Simulation summary

## InAg2BSe4 in I-4, No. 82
r²SCAN results
root-mean-square displacement of Ag along one axis at 298 K: 0.186 Å
root-mean-square displacement of In along one axis at 298 K: 0.123 Å
root-mean-square displacement of B along one axis at 298 K: 0.110 Å
root-mean-square displacement of Se along one axis at 298 K: 0.125 Å

## Ti3NiZnMgO9 in P3, No. 143
r²SCAN+U results
phonon cutoff frequency: 771 cm⁻¹
average phonon frequency ⟨ω⟩: 382 cm⁻¹
Debye temperature from the mean lattice vibrational frequency: 733 K
widest gap in the phonon density of states: 0 cm⁻¹
phonon zero-point energy EZP: 71.0 meV/atom
isochoric specific heat capacity (298 K): 0.640 J g⁻¹ K⁻¹

## monoclinic MoGd2O6, at 300 K
r²SCAN results
cubic force at classical thermal amplitudes (% of harmonic): 14
percentage contribution of four-phonon processes to the scattering of heat-carrying phonons: 5
wave-like tunneling share of κL in percent: 20

## Cu2GaAlTe4 (copper gallium aluminum telluride) in I-4, No. 82, at 300 K
r²SCAN+rVV10 results
cubic force at classical thermal amplitudes (% of harmonic): 21
percentage contribution of four-phonon processes to the scattering of heat-carrying phonons: 17
wave-like tunneling share of κL in percent: 1

## LaY3O6 (lanthanum yttrium oxide) in C2, No. 5
r²SCAN results
rms vibrational amplitude of La in the a direction at 298 K: 0.066 Å
La rms displacement from equilibrium along b, ⟨u_b²⟩^(1/2), at 298 K: 0.067 Å
rms displacement of La along c at 298 K: 0.067 Å
rms vibrational amplitude of Y in the a direction at 298 K: 0.066 Å
Y rms displacement from equilibrium along b, ⟨u_b²⟩^(1/2), at 298 K: 0.065 Å
rms displacement of Y along c at 298 K: 0.066 Å

## NaBaBi intermetallic in P-62m, No. 189
r²SCAN results
remark: signs depend on the cell's orientation
second-order nonlinear coefficient d11: 47.5 pm/V

## Tb2SnS5 (terbium tin sulfide) in Pbam, No. 55
HSE06 results
Seebeck coefficient Sa of the undoped material at 600 K: -53 μV K⁻¹
Seebeck coefficient Sa of the undoped material at 900 K: -158 μV K⁻¹
b-axis Seebeck coefficient αb (undoped, T = 600 K): -688 μV K⁻¹
b-axis Seebeck coefficient αb (undoped, T = 900 K): -517 μV K⁻¹
undoped thermopower at 600 K with ∇T along c: -670 μV K⁻¹
undoped thermopower at 900 K with ∇T along c: -469 μV K⁻¹

## MgV5O10 (magnesium vanadium oxide) in P1, No. 1
r²SCAN+U results
remark: without LO-TO splitting
highest-frequency Γ mode without LO–TO splitting: 786 cm⁻¹

## famatinite Cu3SbS4 in I-42m, No. 121
r²SCAN+SOC results
remark: The undoped crystal's own electrons and holes change the coefficient by 10 μV/K or more up to 10²¹ per cm³ at 300 K, up to 10²¹ at 600 K and up to 10²¹ at 900 K, and the second set's often at heavier doping and lower temperature too. Those values hang on the overlap, and on giving electrons and holes the same relaxation time. r2SCAN can close a real gap. HSE06 gives these bands a gap of 0.43 eV
undoped conductivity σ along lattice vector a divided by scattering time τ at 300 K: 21 ×10¹⁸ per Ω m s
undoped conductivity σ along lattice vector a divided by scattering time τ at 600 K: 27 ×10¹⁸ per Ω m s
undoped conductivity σ along lattice vector a divided by scattering time τ at 900 K: 35 ×10¹⁸ per Ω m s
ratio of c-axis electrical conductivity to relaxation time at 300 K without doping: 15 ×10¹⁸ per Ω m s
ratio of c-axis electrical conductivity to relaxation time at 600 K without doping: 17 ×10¹⁸ per Ω m s
ratio of c-axis electrical conductivity to relaxation time at 900 K without doping: 21 ×10¹⁸ per Ω m s

## Ti7TaN8 (titanium tantalum nitride) in Fm-3m, No. 225, at 300 K
r²SCAN results
cubic force at classical thermal amplitudes (% of harmonic): 14
percentage contribution of four-phonon processes to the scattering of heat-carrying phonons: 21

## CrSbS3 in Pnma, at 300 K
r²SCAN+rVV10 results
frequency at which the normalised accumulated lattice thermal conductivity for 100 nm crystallites reaches 50%: 94 cm⁻¹
frequency at which the normalised accumulated lattice thermal conductivity for 100 nm crystallites reaches 90%: 190 cm⁻¹

## Cd2Ge2AsP3 in C2, electrons
r²SCAN+SOC results
largest ratio of power factor to scattering time at 300 K with a thermopower of at least 100 μV/K in magnitude: 1.1 ×10¹⁰ W/(m K² s)

## CsCu2Sc3Te6 (cesium copper scandium telluride) in C2/m, No. 12
r²SCAN+SOC results
remark: The undoped crystal's own electrons and holes change the coefficient by 10 μV/K or more up to 10¹⁹ per cm³ at 300 K, up to 10¹⁹ at 600 K and up to 10²⁰ at 900 K, and the second set's often at heavier doping and lower temperature too. Those values hang on the gap, and on giving electrons and holes the same relaxation time. r2SCAN usually makes a gap too narrow. HSE06 gives these bands a gap of 0.47 eV
undoped conductivity σ divided by scattering time τ at 300 K: 0.38 ×10¹⁸ per Ω m s
undoped conductivity σ divided by scattering time τ at 600 K: 2.1 ×10¹⁸ per Ω m s
undoped conductivity σ divided by scattering time τ at 900 K: 4.6 ×10¹⁸ per Ω m s

## α-TiNBr, at 600 K
r²SCAN+rVV10 results
cubic force at classical thermal amplitudes (% of harmonic): 20
percentage contribution of four-phonon processes to the scattering of heat-carrying phonons: 17
wave-like tunneling share of κL in percent: 5

## KGd2CuSe4 (potassium gadolinium copper selenide) in Cmcm, No. 63
r²SCAN+rVV10 results
root-mean-square displacement of K along one axis at 0 K: 0.064 Å
root-mean-square displacement of Gd along one axis at 0 K: 0.035 Å
root-mean-square displacement of Cu along one axis at 0 K: 0.052 Å
root-mean-square displacement of Se along one axis at 0 K: 0.043 Å

## Ca2NCl in R-3m, No. 166
r²SCAN results
remark: without LO-TO splitting
highest-frequency Γ mode without LO–TO splitting: 439 cm⁻¹

## NiBaAtO6 in C2, No. 5
r²SCAN+U results
remark: without LO-TO splitting
highest-frequency Γ mode without LO–TO splitting: 654 cm⁻¹

## Ca2AgCuF8 (calcium silver copper fluoride) in P-1, No. 2
HSE06 results
electronic dielectric constant: 2.41
refractive index: 1.55
refractive index anisotropy (Δn): 0.155
below-bandgap Fresnel reflectance: 0.047
αe: 12.2 Å³ per formula unit

## kurgantaite SrCaB5O9Cl·H2O
r²SCAN results
remark: signs depend on the cell's orientation
piezoelectric stress coefficient e11: 0.31 C/m2
piezoelectric stress coefficient e12: 0.04 C/m2
piezoelectric stress coefficient e13: 0.24 C/m2
piezoelectric stress coefficient e14: -0.16 C/m2
piezoelectric stress coefficient e15: -0.06 C/m2
piezoelectric stress coefficient e16: -0.14 C/m2

## AgScPo2 in P-3m1, No. 164
r²SCAN+rVV10 results
root-mean-square displacement of Sc along one axis at 0 K: 0.053 Å
root-mean-square displacement of Ag along one axis at 0 K: 0.054 Å
root-mean-square displacement of Po along one axis at 0 K: 0.036 Å

## CuAu-ordered Ga0.5Al0.5As in P-4m2, No. 115, Ga 2p photoelectron line, reference: gallium, in space group 64
r²SCAN results
binding energy with respect to the top of the valence band: 1116.49 eV
core-level shift: 0.09 eV
initial-state CLS: -0.53 eV
screening contribution to the core-level shift: 0.62 eV

## BaZnO2 (barium zinc oxide) in P3_121, No. 152
r²SCAN results
average on-site harmonic force constant for barium: 103 N/m
average on-site harmonic force constant for zinc: 183 N/m
average on-site harmonic force constant for oxygen: 137 N/m

## Cu2SnSeS2 in Cmc21
r²SCAN+SOC results
remark: The undoped crystal's own electrons and holes change the coefficient by 10 μV/K or more up to 10¹⁹ per cm³ at 300 K, up to 10²⁰ at 600 K and up to 10²⁰ at 900 K, and the second set's often at heavier doping and lower temperature too. Those values, of which some even have their sign reversed, hang on the gap, and on giving electrons and holes the same relaxation time. r2SCAN usually makes a gap too narrow. HSE06 gives these bands a gap of 0.60 eV
undoped conductivity σ divided by scattering time τ at 300 K: 0.73 ×10¹⁸ per Ω m s
undoped conductivity σ divided by scattering time τ at 600 K: 2.0 ×10¹⁸ per Ω m s
undoped conductivity σ divided by scattering time τ at 900 K: 3.8 ×10¹⁸ per Ω m s

## La4N2S3 in Pnnm, No. 58
r²SCAN results
rate of change of the top mode's frequency with pressure: -1.3 cm-1/GPa
Gruneisen parameter of the highest phonon mode: -0.11
minimum mode Grüneisen parameter for frequencies at or above 50 cm-1: -3.4
elastic bulk modulus: 44 GPa